Calculated properties

[BEEF-vdW] SrB2PbO6 (R-3): volume = 13 Å3/atom